Computed values

Task: estimate the r2SCAN-D4//ωB97X-D3(BJ) result for dissociative ionization of gaseous ZrFCl into ZrF + Cl⁺ + 2 e⁻ by electron impact (remark: not checked against measurements; a ground state's spin is unsure).
Answer: Eth (thermochemical, 0 K) 18.38 eV

Q: What does CCSD(T)//ωB97X-D3(BJ) give for dissociative electron attachment to gas-phase SiBr₂I₂ yielding I⁻ and SiBr₂I (remark: not checked against measurements)?
A: The Eth (thermochemical, 0 K) is -0.08 eV.

Q: What does ωB97M-V//ωB97X-D3(BJ) give for the gas-phase dissociation CoCp(N2) → Co(N2) + Cp (remark: not checked against measurements; a ground state's spin is unsure; spin-contaminated)?
A: The bond dissociation energy D_0 is 3.68 eV.

Task: estimate the r2SCAN on r2SCAN+rVV10 geometries result for a surface Si atom (bonded to H and 3 Si; 1.7 Å below the surface's top heavy atom; one of 4 alike) of NH₂- and H-passivated Si(100)-2×1 (one of each per dimer, NH₂ lining one side of the row and H the other).
Answer: ground-state Bader charge of Si 0.54 e and net Bader charge of the core-ionized silicon atom, core-hole charge included -0.72 e

Q: What does ωB97X-D3(BJ) give for gaseous TiOF2⁺ (doublet, cation of: difluorooxotitanium)?
A: The Hirshfeld partial charge on titanium is 1.24 e, the Hirshfeld partial charge on oxygen is -0.02 e, the net charge on each F atom from Hirshfeld population analysis is -0.11 e, the integrated spin density on the Ti atom (Hirshfeld partitioning) is -0.01, the integrated spin density on the O atom (Hirshfeld partitioning) is 0.97 and the spin population (Hirshfeld) of each fluorine atom is 0.02.

Task: estimate the B3LYP-D4/C-PCM result for the third intermediate in the aqueous oxidation of the Ge-S bond of GeH2(OH)-SGeH3 (a cluster model of GeS2) by Br2 (3 further explicit waters, etchant at 1 mol/L, multistep oxidation; at this point: with the bond broken and a new group on the center).
Answer: Ge(central)–S(leaving) bond length 5.595 Å

Q: What does r2SCAN+rVV10 give for ZrO₂ in the tetragonal P42/nmc structure with Zn replacing 3.12% of the cations, charge-balanced by vacancies on 1.56% of the O sites (clamped to the polar phase's (111) plane at +2% biaxial strain, in its own lowest orientation, one quasi-random Zr31ZnO63 cell) (remark: the tetragonal cell is distorted, and is tetragonal only on average)?
A: The average Born effective charge of Zn is 2.32 e, the average Born effective charge of Zr is 5.36 e and the average Born effective charge of O is -2.67 e.

Q: What does r2SCAN on HSE06 geometries give for the Fe_Ga–Hᵢ complex in monoclinic gallium sesquioxide (charge +1, spin 5/2, on the Ga site with 6 O at a mean 2.00 Å, about Cs symmetry, nucleus: Fe with 6 O at 1.92 to 2.16 Å, part of the defect and with the most spin)?
A: The site spin magnetisation (Voronoi-cell integration) is 4.181 electrons.

Q: What does ωB97M(2)//PBE0-D3(BJ) give for the gas-phase reaction Sn(OEt)4 + NH3 → Sn(NH2)(OEt)3 + EtOH (remark: not checked against measurements)?
A: The reaction enthalpy at 298 K is 24.7 kJ mol⁻¹.

Q: What does optB88-vdW//r2SCAN+rVV10 give for the reaction OH* + Hacac → acac* + H2O (Hacac = acetylacetone (enol)) on Mo native oxide, modeled as a-MoO₃ with 4.1 OH/nm² (1.46 nm² cell) (remark: r2SCAN+rVV10 missed its lab check on barriers; one patch of a glass that a learned potential made)?
A: The apparent activation energy relative to the separated reactants is -0.67 eV.

Q: What does r2SCAN-D4//ωB97X-D3(BJ) give for gaseous PHMe (name: hydrido(methyl)phosphorus) (remark: not checked against measurements)?
A: The first vertical ionization energy is 9.06 eV, the adiabatic IP is 8.89 eV, the vertical EA is 0.66 eV, the EA_ad is 0.73 eV and the vertical detachment energy (VDE) of the anion is 0.74 eV.

Task: estimate the LAK + Boltzmann transport with a constant mean free path result for Cr3Si-type Nb₃Si (r2SCAN structure) (remark: the same calculation in r2SCAN missed its lab check; the lattice has imaginary phonons at 295 K in one or more functionals).
Answer: Hall carrier concentration nH at 295 K (from the magnitude of the mean RH) 3.88 ×10²² cm⁻³ and Hall mobility per nanometre of carrier mean free path (T = 295 K) 1.72 cm² V⁻¹ s⁻¹